1. Pr-doped tetragonal (P42/nmc) HfO2 with Pr on 18.8% of cation sites and compensating vacancies on 4.69% of O sites, relaxed lattice parameters and positions (zero stress), one Hf26Pr6O61 SQS, no configurational averaging: r2SCAN+rVV10 (remark: the tetragonal cell is distorted, and is tetragonal only on average; nearer to cubic than to tetragonal) density 9.715 g/cc, effective polar phonon frequency 247 cm^-1
2. amorphous TiSi2O6, reaction Si-O + NH3 → Si-NH2 + H-O of one molecule with one Si-O bond, at one 1.64 Å bond picked for a low transition state, with the attacked Si bonded to 4 O, and the leaving O to 1 Si and 1 Ti at an angle of 140° to the bond: transition-state theory on r2SCAN+rVV10 (remark: not checked against measurements; a learned potential made the glass; other bonds change too; may be several orders of magnitude too high; the search is unsure in glasses with a metal; rough, as the saddle's unstable mode wasn't resolved; no tunnelling or back reaction) lg r at 25 °C (reaction frequency r per bond in s⁻¹, gas uptake equilibrated at 1 bar) -5.5
3. Mg at the coincidence interface of Ru(0001) with β-Si3N4(0001), one solute per 1.58 nm² of interface, lattice-matched at 25:3 surface cells with a 30° twist, mismatch strain of 2.6% and 2.6% taken up by Si3N4: r2SCAN (remark: not checked against measurements; an idealized interface, with no sites tried inside the Si3N4; the fracture surfaces are metastable; includes a transfer of charge that parted faces wouldn't have) surface segregation energy, substitutional solute in bulk Ru to the Si3N4 fracture surface, negative if bound -2.58 eV
4. N_O in amorphous In-Ga-Zn-O (In:Ga:Zn = 3:1:1), first shell of the O site before the defect is introduced: Zn at 1.92 Å, In at 2.06 and 2.08 Å: r2SCAN (remark: a learned potential made the glass; not checked against measurements, and a related check on crystals missed; the RPA puts such levels lower in energy; one site in one model; includes a lasting rearrangement of the glass) (+/−) defect level below the bottom of the conduction band 0.31 eV
5. Ga2O3 with an amorphous structure, O atom (bonded to 3 Ga; 3.46 Å from the defect) (the higher in coupling of 2 such) at interstitial H (charge +1; as a hydroxyl; nearest metals Ga at 2.3 Å, Ga at 2.3 Å, Ga at 2.5 Å, Ga at 2.5 Å and Ga at 3.1 Å): LAK on r2SCAN geometries (remark: such values missed their lab check; a learned potential made the glass) ¹⁷O quadrupolar coupling constant C_Q 6.33 MHz
6. NbSi2 (space group P6222), free-standing 1.18 nm diameter [2-1-10] nanowire, 36 atoms per repeat, as Nb12Si24: PBEsol on rescaled r2SCAN geometries (remark: partly reconstructed from the ideal cut; functionals differ widely on its moments; its moments gain little, and may vanish with more k-points) Fermi-level DOS per atom 0.404 states/(eV atom)
7. gaseous SiH2(tBu), name: (tert-butyl)dihydridosilicon: binary-encounter-Bethe (BEB) theory on G0W0 levels//ωB97X-D3(BJ) (remark: not checked against measurements) energy of the electron-impact ionisation cross-section maximum 68 eV
8. F/Si(100)-(2×1) with F-Si-Si-F dimers, etch step CF3(g) → CF3 (on the site's neighbour Si), with none of the surface's bonds parted (the first reaction of CF3• near the Si-Si back bond of (*Si)2(*SiF)SiF), 1.18 nm² supercell: rev-vdW-DF2//r2SCAN+rVV10 (remark: not checked against measurements) adsorption energy of the pre-reaction complex (negative if exothermic) -0.20 eV, energy change on forming the product from the separated reactants -0.28 eV
9. neutral hydrolysis of the Hf–N bond of Hf(OH)3-NHHf(OH)3 (a model cluster for the oxidized hafnium nitride surface) in water, hydrolytic cleavage in neat water with 3 additional explicit waters: B3LYP-D4/C-PCM (remark: this method missed its lab check; the metal has fewer neighbors than in many solids, so may react far more easily than its film; the metal may hold too few waters; ωB97M-V's barriers on metals are below measured ones; forms with a further bridge, which can be much lower, were left out) ΔG(lower → upper point) at T = 25 °C using the barrier-determining pair from ωB97M-V 57.3 kJ/mol
10. the reaction Rh(CH3C(O)CHC(CH2)O)(cod)* → Rh(cod)* + CH3C(O)CHC(CH2)O* on Rh(100), cod: 1,5-cyclooctadiene: harmonic transition-state theory on r2SCAN+rVV10//rev-vdW-DF2 (remark: the same calculation in rev-vdW-DF2 missed its lab check on barriers; a bond is so stretched that an adsorbate may be little more than its pieces; the saddle has no imaginary mode on a rigid slab; the barrier may be too low, as DFT didn't follow the whole path) base-10 logarithm of the forward reaction rate constant in s⁻¹ at 200 °C 8.3, base-10 logarithm of the forward reaction rate constant in s⁻¹ at 300 °C 9.0, base-10 logarithm of the forward reaction rate constant in s⁻¹ at 400 °C 9.6
11. the reaction COH* → CO* + H* on Al-terminated D023-ZrAl3(110): RPBE//rev-vdW-DF2 (remark: not checked against measurements) ΔrE for separately adsorbed species -1.16 eV
12. uncovered (100) face of copper, Si atom (in C6H16NSi; bonded to 2 H and N, and to 4 Cu of the surface) of reacted SiH3(NiPr2) (split into C6H16NSi (on Cu) and H (on Cu)), θ = 0.99 nm⁻²: PBEsol ΔSCF on r2SCAN+rVV10 geometries (remark: not checked against measurements; other products may be lower) ΔBE(Si 2p3/2) vs. Si bonded to 3 H and N in SiH3(NiPr2)(g) (adsorbate-free surface work function added) -1.52 eV